{"compound": "RuNi2Cu", "space_group": "P-6m2", "system": "(11-20) surface, 7.7 Å film", "method": "PBEsol", "work function [eV]": 4.69}
{"compound": "ordered PtTe0.5Se0.5", "space_group": "P-6m2", "method": "r²SCAN", "density of states within about 0.4 eV of the Fermi level [states/eV per atom]": 0.540, "energy of mixing from PtTe and PtSe in the P63/mmc structure [meV/atom]": -2.272}